DFT results

Compound, Symmetry, System, Method, Remark, Result
Bi2Sb2Sr5, "Cmce, orthorhombic", -, r2SCAN+rVV10, without spin-orbit coupling, computed bandgap 0.1 eV
As2BaCa2O8, "R-3, rhombohedral", wavelength: 589, "HSE06 with independent particles, at long wavelengths", -, long-wavelength refractive index (HSE06-IPA) 1.75; long-wavelength birefringence in the independent-particle approximation with HSE06 bands 0.002
AlCu2GaSe4, "I-4, tetragonal", -, r2SCAN's bands fitted to HSE06's (with spin-orbit coupling), -, band gap used in the calculation (HSE06 with spin-orbit coupling) 1.74 eV
Cu2HgS3SeSi, "Cm, monoclinic", -, r2SCAN meta-GGA, -, LTC in the direction of easiest heat flow at 300 K from the phonon Boltzmann equation at the r2SCAN level 1.63 W/m-K